DFT results

Task: estimate the HSE06 result for substitutional In on an Hf site near the amorphous HfO2/amorphous In2O3 interface (at a depth of 5.4 Å in amorphous HfO2 from interface 1, 7-fold coordinated by O) (remark: one site in one model; a metastable level; this method missed its lab check; includes rebonding).
Answer: vertical trap level ET − EV(a-In2O3) for charge 0 → -1 2.54 eV, reorganisation energy released in charge state -1 after vertical charge transition from 0 1.81 eV and mass-weighted displacement ΔQ between charge states 0 and -1 10.3 amu^½ Å